Calculated properties

Q: What does r2SCAN meta-GGA give for Ag2 As2 S3 Se1 Te2 [#8] (remark: doubtful: it includes the strain energy of another functional's geometry)?
A: The excess enthalpy over a mechanical mixture of Cm Ag$_{2}$As$_{2}$S$_{3}$Te$_{3}$ and Cm Ag$_{2}$As$_{2}$S$_{3}$Se$_{3}$ is -2.395 meV/atom.

Q: What does r2SCAN meta-GGA give for Ag2 As2 S3 Se2 Te1 [#8] (remark: doubtful: it includes the strain energy of another functional's geometry)?
A: The excess enthalpy over a mechanical mixture of Cm Ag$_{2}$As$_{2}$S$_{3}$Te$_{3}$ and Cm Ag$_{2}$As$_{2}$S$_{3}$Se$_{3}$ is 2.420 meV/atom.